Simulation summary

r2SCAN gives Rb₂Mg₃NpF₁₂ (R3̄m) a volume of 14 Å³ per atom.

r2SCAN+U+rVV10 predicts that MoBr₄ (Cmc2₁) has a volume of 29 Å³ per atom.

r2SCAN+rVV10 predicts that Rb₂KMg₂Cl₇ (I4/mmm) has a volume of 26 Å³ per atom.

r2SCAN+rVV10 predicts that K₃MoO(SH)S₃ (Pmn2₁) has a volume of 24 Å³ per atom.